First-principles data

Calculations on wurtzite InP [P6_3mc] with r2SCAN meta-GGA yield an elastic constant C33 of 136.5 GPa and an elastic constant C44 of 28.56 GPa.

Calculations on rh-In2O3 with r2SCAN meta-GGA yield an elastic constant C33 of 226.7 GPa and an elastic constant C44 of 66.41 GPa.

With DFT (PBEsol), we obtain for Sc3InN4 [P4/mmm] an elastic constant C33 of 354.0 GPa, an elastic constant C44 of 143.0 GPa, a Poisson's ratio (Hill average) of 0.221, a longitudinal speed of sound in a polycrystal of 8.415 km/s, a transverse speed of sound in a polycrystal of 5.037 km/s and an elastic Debye temperature of 733.8 K.

With DFT-LDA, we obtain for MgCdPI [P3m1] an elastic constant C33 of 36.23 GPa and an elastic constant C44 of 1.88 GPa.